DFT results

Task: estimate the PBE result for ScGaO3 [R32].
Answer: electron effective mass m* 0.42 m₀

Task: estimate the PBEsol result for Al1 As2 Ga2 Sb1 [#8] (+2% (001) biaxial strain).
Answer: electron effective mass m* 0.03 m₀

Task: estimate the PBE+D3(BJ) result for ordered In₀.₅Al₀.₅N [#156] (-3% [0001] uniaxial strain).
Answer: electron effective mass m* 0.15 m₀

Q: What does r2SCAN give for Hf2 O9 Sr3 Zr1 [#123] (+1.5% (001) biaxial strain)?
A: The electron effective mass m* is 0.55 m₀.

Q: What does PBEsol give for ordered In₀.₅Al₁.₅O₃ [#146]?
A: The electron effective mass m* is 0.36 m₀.

Q: What does PBEsol+U give for ordered Ba₀.₅Sr₀.₅TiO₃ [#123]?
A: The electron effective mass m* is 0.62 m₀.

Q: What does LDA give for zirconium tetraiodide [#215] (-1% (001) biaxial strain) (remark: doubtful)?
A: The electron effective mass m* is 1.68 m₀.

Task: estimate the r2SCAN result for ordered ScIn₀.₅Ga₀.₅O₃ [#8] (+1.5% [010] uniaxial strain).
Answer: electron effective mass m* 0.46 m₀

Task: estimate the rev-vdW-DF2 result for lithium metasilicate [#36] (-3.6% biaxial (001) strain at constant perpendicular cell length).
Answer: electron effective mass m* 0.56 m₀

Task: estimate the PBE result for brizziite (sodium antimonate).
Answer: electron effective mass m* 0.40 m₀

Task: estimate the PBE+D3(BJ) result for ordered W₀.₅Mo₀.₅S₂ [#51] (pressure: 4 GPa).
Answer: electron effective mass m* 0.55 m₀

Task: estimate the LDA result for germanium nitride [#159] (+4.5% biaxial (0001) strain at constant perpendicular cell length).
Answer: electron effective mass m* 0.20 m₀

Q: What does LDA give for yttrium tantalate [#115] (remark: doubtful)?
A: The electron effective mass m* is 0.63 m₀.

Q: What does PBEsol give for wolframite nickel tungstate (under uniaxial strain of +1.5% in the [001] direction, other dimensions fixed)?
A: The electron effective mass m* is 0.86 m₀.

Task: estimate the GFN1-xTB (tight binding) result for ordered Ge₀.₂₅Si₀.₇₅C [#156] (pressure: 20 GPa).
Answer: electron effective mass m* 0.49 m₀

Q: What does PBEsol give for Cl5 Cs3 Zn1 [#140] (+1% [100] uniaxial strain)?
A: The electron effective mass m* is 0.42 m₀.

Q: What does r2SCAN give for ordered BaTi₀.₅Zr₀.₅O₃ [#123] (-1% [100] uniaxial strain)?
A: The electron effective mass m* is 0.67 m₀.

Q: What does vdW-DF-cx give for Be1 Cd2 S3 [#156]?
A: The electron effective mass m* is 0.18 m₀.

Q: What does SCAN give for O2 Pt1 Zn1 [#129] (-2.25% (001) biaxial strain)?
A: The electron effective mass m* is 0.50 m₀.

Q: What does LDA give for Ge1 N2 O1 Si1 [#9] (+1.5% biaxial (100) strain at constant perpendicular cell length)?
A: The electron effective mass m* is 0.46 m₀.

Task: estimate the PBE+D3(BJ) result for chalcopyrite copper aluminum disulfide (+1.5% [100] uniaxial strain).
Answer: electron effective mass m* 0.20 m₀
As measured, unstrained CuAlS2 (I-42d) has an electron mass of 0.12 m_e (single crystal, exciton reflectivity analysis).

Task: estimate the r2SCAN+D4 result for demicheleite-(Br) (bismuth sulfobromide) [#62] (-1% (010) biaxial strain).
Answer: electron effective mass m* 0.42 m₀

Q: What does mBJ give for macedonite (lead titanate) (remark: doubtful: the k-points may have missed a band edge, or a crossing of bands)?
A: The electron effective mass m* is 1.05 m₀.

Q: What does r2SCAN give for tetragonal BaTiO3 [P4mm] (+2.4% biaxial strain in the (110) plane)?
A: The electron effective mass m* is 0.70 m₀.
Measurements on unstrained BaTiO3 (P4mm) find an electron mass of 6.5 m_e.